r2SCAN meta-GGA predicts that cubic TiPdCuAl (F-43m, #216) has an unscreened Drude plasma energy of 3.32 eV, a lowest plasmon frequency of 15.61 eV, an interband threshold energy E_ib of 0.43 eV, a solar absorptance of an opaque sample of 48 %, a fraction of daylight transmitted by a 10-nm-thick film of 34 % and an avg. Im ε_inter for λ from 800 to 2500 nm of 33.
r2SCAN meta-GGA predicts that tetragonal Ca2LaSbN (P4/mmm, #123) has an unscreened Drude plasma energy of 3.42 eV, a smallest principal value of unscreened ħω_p of 3.12 eV, a lowest plasmon frequency of 10.82 eV, a solar absorptance of an opaque sample of 65 %, a fraction of daylight transmitted by a 10-nm-thick film of 75 % and a width of the energy range where the principal components of Re ε differ in sign of 0.00 eV.
r2SCAN meta-GGA gives WMo2NiB3 (Cmcm) an unscreened Drude plasma energy of 3.96 eV, a smallest principal value of unscreened ħω_p of 3.60 eV, a solar absorptance of an opaque sample of 41 %, a fraction of daylight transmitted by a 10-nm-thick film of 17 %, a width of the energy range where the principal components of Re ε differ in sign of 0.00 eV and an avg. Im ε_inter for λ from 800 to 2500 nm of 46.
r2SCAN meta-GGA predicts that cubic Y6Mg23Ga (Fm-3m, #225) has an unscreened Drude plasma energy of 2.50 eV, a lowest plasmon frequency of 11.41 eV, a localised surface plasmon Q factor (−ε_1/ε_2) for 633 nm light of 0.43, a solar absorptance of an opaque sample of 30 %, a fraction of daylight transmitted by a 10-nm-thick film of 21 % and an avg. Im ε_inter for λ from 800 to 2500 nm of 57.
r2SCAN meta-GGA gives tetragonal Ag8P (I4/mmm, #139) an unscreened Drude plasma energy of 4.88 eV, a smallest principal value of unscreened ħω_p of 4.76 eV, a localised surface plasmon Q factor (−ε_1/ε_2) for 633 nm light of 1.0, a solar absorptance of an opaque sample of 29 %, a fraction of daylight transmitted by a 10-nm-thick film of 33 % and a width of the energy range where the principal components of Re ε differ in sign of 0.00 eV.
r2SCAN meta-GGA predicts that monoclinic LaRuZn (P2_1/c, #14) has an unscreened Drude plasma energy of 2.17 eV, a smallest principal value of unscreened ħω_p of 1.94 eV, a lowest plasmon frequency of 12.65 eV, a solar absorptance of an opaque sample of 42 %, a fraction of daylight transmitted by a 10-nm-thick film of 19 % and a width of the energy range where the principal components of Re ε differ in sign of 0.00 eV.
r2SCAN meta-GGA predicts that Pd7AgSe2 (I4/mmm) has an unscreened Drude plasma energy of 3.84 eV, a smallest principal value of unscreened ħω_p of 3.43 eV, a localised surface plasmon Q factor (−ε_1/ε_2) for 633 nm light of 0.17, a solar absorptance of an opaque sample of 38 %, a fraction of daylight transmitted by a 10-nm-thick film of 25 % and a width of the energy range where the principal components of Re ε differ in sign of 0.00 eV.
r2SCAN meta-GGA gives BaCa2Rh (Cmcm) an unscreened Drude plasma energy of 2.72 eV, a smallest principal value of unscreened ħω_p of 2.53 eV, a lowest plasmon frequency of 8.70 eV, a localised surface plasmon Q factor (−ε_1/ε_2) for 633 nm light of 0.15, a solar absorptance of an opaque sample of 46 % and a fraction of daylight transmitted by a 10-nm-thick film of 34 %.
r2SCAN meta-GGA predicts that ScMo6S8 (R-3) has an unscreened Drude plasma energy of 1.59 eV, a smallest principal value of unscreened ħω_p of 1.03 eV, a lowest plasmon frequency of 21.57 eV, a solar absorptance of an opaque sample of 58 %, a fraction of daylight transmitted by a 10-nm-thick film of 29 % and a width of the energy range where the principal components of Re ε differ in sign of 0.00 eV.
r2SCAN meta-GGA gives monoclinic Ba2Pd6SnSb (C2/m, #12) an unscreened Drude plasma energy of 2.72 eV, a smallest principal value of unscreened ħω_p of 2.20 eV, a lowest plasmon frequency of 10.00 eV, a solar absorptance of an opaque sample of 48 %, a fraction of daylight transmitted by a 10-nm-thick film of 29 % and a width of the energy range where the principal components of Re ε differ in sign of 0.00 eV.
r2SCAN meta-GGA gives Ti2RhIr (Cmmm) an unscreened Drude plasma energy of 5.60 eV, a smallest principal value of unscreened ħω_p of 5.14 eV, a lowest plasmon frequency of 12.80 eV, a solar absorptance of an opaque sample of 42 %, a fraction of daylight transmitted by a 10-nm-thick film of 19 % and a width of the energy range where the principal components of Re ε differ in sign of 0.00 eV.
r2SCAN meta-GGA gives orthorhombic Mg5Pd6Ga (Immm, #71) an unscreened Drude plasma energy of 6.62 eV, a smallest principal value of unscreened ħω_p of 6.25 eV, a lowest plasmon frequency of 12.43 eV, a localised surface plasmon Q factor (−ε_1/ε_2) for 633 nm light of 1.4, a solar absorptance of an opaque sample of 25 % and a fraction of daylight transmitted by a 10-nm-thick film of 48 %.
r2SCAN meta-GGA predicts that Ti6SiN4 (Cmcm) has an unscreened Drude plasma energy of 3.15 eV, a smallest principal value of unscreened ħω_p of 2.72 eV, a lowest plasmon frequency of 16.23 eV, a localised surface plasmon Q factor (−ε_1/ε_2) for 633 nm light of 0.25, a solar absorptance of an opaque sample of 40 % and a fraction of daylight transmitted by a 10-nm-thick film of 24 %.
r2SCAN meta-GGA gives NiCuZnAl (F-43m) an unscreened Drude plasma energy of 8.05 eV, a lowest plasmon frequency of 16.09 eV, a localised surface plasmon Q factor (−ε_1/ε_2) for 633 nm light of 0.65, a solar absorptance of an opaque sample of 30 %, a fraction of daylight transmitted by a 10-nm-thick film of 54 % and an avg. Im ε_inter for λ from 800 to 2500 nm of 4.0.
r2SCAN meta-GGA gives Hf3Ni2Si3 (Cmcm) an unscreened Drude plasma energy of 3.35 eV, a smallest principal value of unscreened ħω_p of 2.74 eV, a lowest plasmon frequency of 19.64 eV, a solar absorptance of an opaque sample of 49 %, a fraction of daylight transmitted by a 10-nm-thick film of 26 % and a width of the energy range where the principal components of Re ε differ in sign of 0.00 eV.
r2SCAN meta-GGA predicts that tetragonal CoNi2Rh (I4/mmm, #139) has an unscreened Drude plasma energy of 6.52 eV, a smallest principal value of unscreened ħω_p of 6.25 eV, a localised surface plasmon Q factor (−ε_1/ε_2) for 633 nm light of 0.35, a solar absorptance of an opaque sample of 29 %, a fraction of daylight transmitted by a 10-nm-thick film of 14 % and a width of the energy range where the principal components of Re ε differ in sign of 0.00 eV.
r2SCAN meta-GGA predicts that orthorhombic La2Mg4NiRh (Amm2, #38) has an unscreened Drude plasma energy of 3.31 eV, a smallest principal value of unscreened ħω_p of 2.46 eV, a lowest plasmon frequency of 11.47 eV, a localised surface plasmon Q factor (−ε_1/ε_2) for 633 nm light of 0.10, a solar absorptance of an opaque sample of 40 % and a fraction of daylight transmitted by a 10-nm-thick film of 23 %.
r2SCAN meta-GGA gives tetragonal Pt9ZnGa2 (P4/mmm, #123) an unscreened Drude plasma energy of 4.86 eV, a smallest principal value of unscreened ħω_p of 4.46 eV, a lowest plasmon frequency of 21.24 eV, a solar absorptance of an opaque sample of 39 %, a fraction of daylight transmitted by a 10-nm-thick film of 10 % and a width of the energy range where the principal components of Re ε differ in sign of 0.00 eV.
r2SCAN meta-GGA gives monoclinic La2Cu7Al3 (P2/m, #10) an unscreened Drude plasma energy of 4.40 eV, a smallest principal value of unscreened ħω_p of 3.91 eV, a lowest plasmon frequency of 13.00 eV, a localised surface plasmon Q factor (−ε_1/ε_2) for 633 nm light of 0.45, a solar absorptance of an opaque sample of 36 % and a fraction of daylight transmitted by a 10-nm-thick film of 34 %.
r2SCAN meta-GGA predicts that rhombohedral Sc4Pd2CuAg (R-3m, #166) has an unscreened Drude plasma energy of 5.38 eV, a lowest plasmon frequency of 11.99 eV, a localised surface plasmon Q factor (−ε_1/ε_2) for 633 nm light of 0.69, a solar absorptance of an opaque sample of 39 %, a fraction of daylight transmitted by a 10-nm-thick film of 60 % and a width of the energy range where the principal components of Re ε differ in sign of 0.00 eV.
r2SCAN meta-GGA gives orthorhombic Ba3Pt3Zn8 (Immm, #71) an unscreened Drude plasma energy of 3.66 eV, a smallest principal value of unscreened ħω_p of 2.63 eV, a lowest plasmon frequency of 10.04 eV, a localised surface plasmon Q factor (−ε_1/ε_2) for 633 nm light of 0.43, a solar absorptance of an opaque sample of 41 % and a fraction of daylight transmitted by a 10-nm-thick film of 37 %.
r2SCAN meta-GGA gives trigonal Ni2Ga3 (P-3m1, #164) an unscreened Drude plasma energy of 5.54 eV, a smallest principal value of unscreened ħω_p of 4.62 eV, a lowest plasmon frequency of 14.99 eV, a solar absorptance of an opaque sample of 45 %, a fraction of daylight transmitted by a 10-nm-thick film of 25 % and a width of the energy range where the principal components of Re ε differ in sign of 0.00 eV.
r2SCAN meta-GGA gives TmCoIn5 (P4/mmm) an unscreened Drude plasma energy of 4.43 eV, a smallest principal value of unscreened ħω_p of 3.57 eV, a lowest plasmon frequency of 12.62 eV, a solar absorptance of an opaque sample of 39 %, a fraction of daylight transmitted by a 10-nm-thick film of 11 % and a width of the energy range where the principal components of Re ε differ in sign of 0.00 eV.
r2SCAN meta-GGA gives tetragonal La2Pd4GaGe3 (P-4m2, #115) an unscreened Drude plasma energy of 4.29 eV, a smallest principal value of unscreened ħω_p of 3.07 eV, a lowest plasmon frequency of 13.01 eV, a localised surface plasmon Q factor (−ε_1/ε_2) for 633 nm light of 0.38, a solar absorptance of an opaque sample of 39 % and a fraction of daylight transmitted by a 10-nm-thick film of 38 %.
r2SCAN meta-GGA predicts that tetragonal CaRh2In2 (P4/mbm, #127) has an unscreened Drude plasma energy of 4.18 eV, a lowest plasmon frequency of 11.83 eV, a localised surface plasmon Q factor (−ε_1/ε_2) for 633 nm light of 0.07, a solar absorptance of an opaque sample of 48 %, a fraction of daylight transmitted by a 10-nm-thick film of 34 % and a width of the energy range where the principal components of Re ε differ in sign of 0.00 eV.
r2SCAN meta-GGA gives monoclinic MgCu3Zn9 (C2/m, #12) an unscreened Drude plasma energy of 5.69 eV, a smallest principal value of unscreened ħω_p of 5.42 eV, a lowest plasmon frequency of 12.44 eV, a localised surface plasmon Q factor (−ε_1/ε_2) for 633 nm light of 1.1, a solar absorptance of an opaque sample of 22 % and a fraction of daylight transmitted by a 10-nm-thick film of 17 %.
r2SCAN meta-GGA predicts that hexagonal WCrIr6 (P-6m2, #187) has an unscreened Drude plasma energy of 5.22 eV, a smallest principal value of unscreened ħω_p of 4.79 eV, a solar absorptance of an opaque sample of 37 %, a fraction of daylight transmitted by a 10-nm-thick film of 11 %, a width of the energy range where the principal components of Re ε differ in sign of 0.00 eV and an avg. Im ε_inter for λ from 800 to 2500 nm of 43.
r2SCAN meta-GGA predicts that monoclinic Ca2Y3Pt2 (C2/m, #12) has an unscreened Drude plasma energy of 2.17 eV, a smallest principal value of unscreened ħω_p of 1.64 eV, a lowest plasmon frequency of 11.46 eV, a localised surface plasmon Q factor (−ε_1/ε_2) for 633 nm light of 0.39, a solar absorptance of an opaque sample of 42 % and a fraction of daylight transmitted by a 10-nm-thick film of 35 %.
r2SCAN meta-GGA predicts that LaMgAu4Sn2 (R-3m) has an unscreened Drude plasma energy of 4.31 eV, a smallest principal value of unscreened ħω_p of 3.65 eV, a lowest plasmon frequency of 12.06 eV, a localised surface plasmon Q factor (−ε_1/ε_2) for 633 nm light of 0.31, a solar absorptance of an opaque sample of 33 % and a fraction of daylight transmitted by a 10-nm-thick film of 23 %.
r2SCAN meta-GGA gives Ca2SnGe (P21/m) an unscreened Drude plasma energy of 2.93 eV, a smallest principal value of unscreened ħω_p of 2.24 eV, a lowest plasmon frequency of 12.62 eV, a solar absorptance of an opaque sample of 60 %, a fraction of daylight transmitted by a 10-nm-thick film of 24 % and a width of the energy range where the principal components of Re ε differ in sign of 0.05 eV.
r2SCAN meta-GGA predicts that tetragonal Rh5Zn4Sn (P4/mmm, #123) has an unscreened Drude plasma energy of 5.23 eV, a smallest principal value of unscreened ħω_p of 4.24 eV, a lowest plasmon frequency of 18.61 eV, a localised surface plasmon Q factor (−ε_1/ε_2) for 633 nm light of 0.11, a solar absorptance of an opaque sample of 40 % and a fraction of daylight transmitted by a 10-nm-thick film of 27 %.
r2SCAN meta-GGA predicts that tetragonal Ca2ScPd5Zn2 (P4/mbm, #127) has an unscreened Drude plasma energy of 3.96 eV, a smallest principal value of unscreened ħω_p of 3.32 eV, a lowest plasmon frequency of 9.17 eV, a localised surface plasmon Q factor (−ε_1/ε_2) for 633 nm light of 0.53, a solar absorptance of an opaque sample of 35 % and a fraction of daylight transmitted by a 10-nm-thick film of 35 %.